Computed values

| formula | space group | theory | remark | ΔEf [eV per atom] | expt. |
|---|---|---|---|---|---|
| Li2HN | No. 160 | PBE+D3(BJ) | - | -0.52 | Li2HN (cubic): formation enthalpy = -221 kJ/mol (298 K) |
| PtAu | No. 221 | DFT-LDA | - | 0.12 | - |
| Ti2NbCN2 | No. 44 | PET-OMAD-S (machine-learned potential) | - | -1.47 | - |
| Al4SbN3 | No. 8 | WC | doubtful: it includes the strain energy of another functional's geometry | -0.71 | - |
| SrMg2CO | P3m1 | DFT (PBE) | doubtful: it includes the strain energy of another functional's geometry | -0.60 | - |
| Pd2Au3In2Si3 | No. 10 | DFT (PBEsol) | - | -0.19 | - |
| As2GaN3 | P3m1 | MACE-MPA-0 (machine-learned potential) | - | 0.30 | - |
| ordered GaP0.25As0.25Sb0.5 | No. 156 | DFT (PBEsol) | - | -0.17 | - |
| CdSc2O4 | No. 227 | TPSS | doubtful: it includes the strain energy of another functional's geometry | -2.89 | - |
| TaMoSe3Te | No. 156 | optB88-vdW | - | -0.56 | - |
| lithium aluminate | No. 65 | SevenNet-l3i5 (machine-learned potential) | - | -2.68 | LiAlO2 (phase not stated): formation enthalpy = -1190 kJ/mol (298 K) |
| CuPt-ordered In0.5Ga0.5P | - | MACE-MPA-0 (machine-learned potential) | - | -0.30 | - |
| La4InSnPb4 | No. 83 | SevenNet-0 (machine-learned potential) | - | -0.58 | - |
| Mg2PCl | No. 160 | MACE-MPA-0 (machine-learned potential) | - | -0.88 | - |
| Cs3NbO8 | No. 121 | r2SCAN meta-GGA | - | -1.54 | - |
| Sn6S3Se2Te | No. 123 | SevenNet-l3i5 (machine-learned potential) | - | -0.36 | - |
| WCrN | No. 129 | rSCAN | doubtful: it includes the strain energy of another functional's geometry | -0.17 | - |
| Pt3Zn3As2 | No. 25 | MACE-MPA-0 (machine-learned potential) | - | -0.18 | - |
| MgAgP | No. 189 | DFT (PBE) | - | -0.30 | - |
| MgBe4Au3 | R3 | DFT (PBE) | - | -0.12 | - |
| ordered HfSn0.75Ge0.25 | No. 215 | MACE-MPA-0 (machine-learned potential) | - | 0.63 | - |
| NbTaCSi | No. 160 | DFT (PBEsol) | - | -0.48 | - |
| CoCu2Al | R3m | MACE-MPA-0 (machine-learned potential) | - | -0.02 | - |
| CsAgO | No. 63 | rSCAN | doubtful: it includes the strain energy of another functional's geometry | -0.83 | - |